[rev-vdW-DF2//r2SCAN+rVV10] N2 on the clean bixbyite In2O3(111) surface, molecular adsorbate, areal density 0.56 nm⁻²: Ead (negative values indicate attraction to the surface) = -0.17 eV